Al₄CdP₄Se [R3m, No. 160] was studied in r²SCAN, where its vibrational Helmholtz free energy at 50 K equals 49 meV per atom, its vibrational Helmholtz free energy at 100 K equals 47 meV per atom, its vibrational Helmholtz free energy at 200 K equals 34 meV per atom, its vibrational Helmholtz free energy at 298 K equals 12 meV per atom, its vibrational Helmholtz free energy at 600 K equals -93 meV per atom and its vibrational Helmholtz free energy at 1000 K equals -291 meV per atom.

Ti₂PtBa₄O₁₀ [Cmce, No. 64] (for T = 300 K) was studied in r²SCAN, where its ω at 50% κph accumulation (100 nm grains) equals 68 cm-1 and its ω at 90% κph accumulation (100 nm grains) equals 373 cm-1.

ZrMgBa₂Se₅ [Cmc2₁, No. 36] (for T = 300 K) was studied in r2SCAN+rVV10, where its κL,a equals 1.7 W m⁻¹ K⁻¹, its κL,b equals 0.73 W m⁻¹ K⁻¹ and its lattice thermal conductivity along the c axis equals 0.72 W m⁻¹ K⁻¹.

TaCu₃TeSe₃ [R3m, No. 160] was studied in r²SCAN, where its maximum longitudinal piezoelectric stress coefficient equals 0.16 C m⁻², its longitudinal piezoelectric d constant maximised over direction equals 3.3 pC/N, its maximum shear piezoelectric charge constant equals 5.5 pC/N, its absolute hydrostatic piezoelectric constant dh equals 1.6 pC/N, its maximum longitudinal piezoelectric voltage coefficient equals 50.4 mV m/N and its maximum thickness-mode electromechanical coupling coefficient k_t² equals 0.6 %.

InMnAgTe₃ [Cm, No. 8] was studied in r2SCAN+rVV10, where its specific heat at constant volume at 298 K equals 0.220 J/g·K.

calcium tellurate [Pbcn, No. 60] was studied in r²SCAN, where its mean onsite force constant of the calcium atoms equals 118 N/m, its mean onsite force constant of the tellurium atoms equals 763 N/m and its mean onsite force constant of the oxygen atoms equals 237 N/m.

Within HSE06 with spin–orbit coupling, electrons in AgMgVO4 [Pnma] is found to have a thermopower S with 1e+18 carriers/cm³ at 300 K of -512 μV/K, a thermopower S with 1e+19 carriers/cm³ at 300 K of -317 μV/K, a thermopower S with 1e+20 carriers/cm³ at 300 K of -147 μV/K and a thermopower S with 1e+21 carriers/cm³ at 300 K of -82 μV/K.

Within HSE06 with spin–orbit coupling, hole-type charge carriers in ScLiCs₂Cl₆ [R-3m, No. 166] is found to have a thermopower S with 1e+18 carriers/cm³ at 600 K of 795 μV/K, a thermopower S with 1e+19 carriers/cm³ at 600 K of 597 μV/K, a thermopower S with 1e+20 carriers/cm³ at 600 K of 402 μV/K and a thermopower S with 1e+21 carriers/cm³ at 600 K of 223 μV/K.

Within r²SCAN, MgCa₂O₃ [P-3m1, No. 164] is found to have a low-frequency dielectric constant of 13.7.

Within r²SCAN, LiGaSe₂O₆ [I-42d, No. 122] is found to have a vibrational Helmholtz free energy at 50 K of 71 meV per atom, a vibrational Helmholtz free energy at 100 K of 70 meV per atom, a vibrational Helmholtz free energy at 200 K of 60 meV per atom, a vibrational Helmholtz free energy at 298 K of 44 meV per atom, a vibrational Helmholtz free energy at 600 K of -41 meV per atom and a vibrational Helmholtz free energy at 1000 K of -208 meV per atom.

Experimentally, Zn2GeO4 (R-3) has a refractive index of 1.802 (at 589 nm, greatest principal value). Within HSE, Zn2GeO4 [R-3] is found to have a high-frequency dielectric constant ε∞ of 3.07, an optical refractive index of 1.75, a linear birefringence of 0.033, a normal-incidence reflectivity from ε∞ of 0.075 and an αel of 9.05 Å³ per formula unit.

Electron carriers in FeSi₄P₄ [P1, No. 1] was studied in HSE06 with spin–orbit coupling, where its max. power factor/τ (Seebeck magnitude ≥ 100 μV/K, T = 300 K) equals 9.0 ×10¹⁰ W/(m K² s).